DFT results

formula	case	method	remark	As 3d E_B(defective) − E_B(pristine) in the initial-state picture for an atom 1.1 Å from the defect centre [eV]	initial-state As 3d core-level binding-energy shift relative to the perfect crystal, averaged over 2 atoms 2.9 Å from the defect center [eV]	arsenic 3d initial-state core-level shift (CLS) in binding energy with respect to the pristine crystal, for the one atom with the lower value among 2 inequivalent types 3.1 Å from the center of the defect [eV]	initial-state chemical shift of the arsenic 3d binding energy, referenced to the perfect lattice, for the atom with the higher value of 2 distinct kinds lying 3.1 Å from the centre of the defect [eV]	As 3d E_B(defective) − E_B(pristine) in the initial-state picture for an atom 3.9 Å from the defect centre [eV]	As 3d E_B(defective) − E_B(pristine) in the initial-state picture for an atom 4.2 Å from the defect centre [eV]
cubic GaAs	Cu-on-Ga substitution adjacent to a B-on-Ga substitution, q = 0	DFT-r2SCAN	such values missed their lab check; the ground state's spin is unsure; one k-point can split like atoms by about 0.3 eV	0.03	0.15	-0.40	-0.01	0.18	-0.23